Simulation summary

- CsRbPdCl4 in Pmmm, #47: r2SCAN+rVV10 hole effective mass along [100] 4.4 mₑ, effective mass of holes in the b direction 19 mₑ, c-axis hole effective mass 36 mₑ
- C16H16N2 in Cc: r2SCAN+rVV10 hole effective mass mh* at 2° from the (100) normal 2.7 mₑ, effective mass of holes in the b direction 50 mₑ
- C13H15BrO3 in P21, #4: r2SCAN+rVV10 effective mass of holes in the b direction 4.0 mₑ, hole effective mass along [101] 14 mₑ
- BaPb2SnBr8 in P2/m: r2SCAN+rVV10 effective mass of holes at an angle of 10° to [101] 0.60 mₑ, effective mass of holes in the b direction 0.83 mₑ, effective mass of holes at an angle of 10° to [10−1] 2.4 mₑ